With r²SCAN, we obtain for GaBiTeO6 (No. 149) a volume of 12.9 Å³ per atom.

Calculations on Co3Ta2Si (No. 194) with r²SCAN yield a volume of 12.5 Å³ per atom.